When the reaction Hf(NO3)4 → HfN4O12* (with its ring open) at a full inhibitor layer of acetic acid (bound by AcOH → C2H3O2* + ½ H2; 7.6 per nm²), less one molecule per cell, on bare Ru(0001) (1.57 nm² cell) is calculated with optB88-vdW//r2SCAN+rVV10 (remark: not checked against measurements), the ΔE_rxn (separated reactants → adsorbed products) is -2.11 eV.
We ran rev-vdW-DF2 on the reaction Mo((CH3)3CN)(N(CH3)2)2* → Mo(N(CH3)2)2* + (CH3)3CN* on Mo(110) (remark: this method puts whole depositions too far uphill) and found that its ΔE of reaction with adsorbates at infinite separation is -1.06 eV.
When AlH(CH3)* dissociation into AlH* and CH3* on the Al-terminated θ-CuAl2(001) surface is calculated with rev-vdW-DF2 (remark: this method puts whole depositions too far uphill), the ΔE of reaction with adsorbates at infinite separation is 0.14 eV.
We ran RPBE//r2SCAN+rVV10 on the etch step Cl2(g) → 2 Cl (each on 3 Ti) (Cl2 breaking its Cl-Cl bond) on clean Ti(0001) (1.19 nm² surface cell) (remark: not checked against measurements; its electronic state is in doubt; r2SCAN+rVV10's magnetism here may be an artefact) and found that its E(product) − E(separated reactants) is -6.27 eV.
When transfer of the cyclo-CH2CHCHCHCHCH ligand from the Ir adatom of Ir(cyclo-CH2CHCHCHCHCH)* to the Ir(111) surface is calculated with RPBE//rev-vdW-DF2 (remark: this method puts whole depositions too far uphill), the ΔE of reaction with adsorbates at infinite separation is 0.91 eV.
When the reaction [C4H9S]* + MoO2Cl2 → Cl* + [C4H9S]MoO2Cl at a full inhibitor layer of butanethiol (bound by BuSH → C4H9S* + ½ H2; 6.1 per nm²), less one molecule per cell, on clean Cu(111) (1.48 nm² supercell) is calculated with rev-vdW-DF2//r2SCAN+rVV10 (remark: not checked against measurements), the ΔE_rxn (separated reactants → adsorbed products) is -0.58 eV and the overall energy change of reaction from isolated reactants to isolated products is 0.46 eV.
We ran r2SCAN+rVV10//rev-vdW-DF2 on SiC* → C* + Si* on Al/Rh-terminated RhAl(110) (remark: not checked against measurements) and found that its ΔE of reaction with adsorbates at infinite separation is 0.34 eV.
When TaF2* + NH3* formation from Ta(NH3)F2* on the (10-11) plane of ε-TaN with a terminating N layer is calculated with RPBE//rev-vdW-DF2 (remark: this method puts whole depositions too far uphill), the ΔE of reaction with adsorbates at infinite separation is -0.44 eV.
We ran r2SCAN+rVV10//rev-vdW-DF2 on the decomposition of chemisorbed or physisorbed Ti(NH2)I3 to surface-bound Ti(NH)I3 and H on N/Ti-terminated TiN(100) (remark: this method puts whole depositions too far uphill) and found that its ΔE of reaction with adsorbates at infinite separation is 0.58 eV.
When the reaction HCOOH* → CHOH* + O* on Rh(211) precovered with 1.7 hfac per nm² (1.78 nm² cell, hfac: hexafluoroacetylacetonate) is calculated with r2SCAN+rVV10//rev-vdW-DF2 (remark: not checked against measurements; the search may have missed a lower arrangement of the layer; the slab's lower magnetic state isn't used), the ΔE of reaction with adsorbates at infinite separation is 0.16 eV.
We ran rev-vdW-DF2 on the dissociation step *CCO → *CO + *C on the (110) facet of W (remark: not checked against measurements) and found that its ΔE of reaction with adsorbates at infinite separation is -0.27 eV.
When the reaction O-H* + SiCl4 → O-SiCl3* + HCl on a-SiO2 with an OH site density of 4.1 sites/nm² (1.45 nm² supercell) is calculated with HSE06-D3(BJ)//r2SCAN+rVV10 (remark: not checked against measurements; one patch of a glass that a learned potential made; the slab has a lower form), the ΔE_rxn (separated reactants → adsorbed products) is -0.71 eV, the overall energy change of reaction from isolated reactants to isolated products is -0.35 eV and the E_des of the gaseous product is 0.35 eV.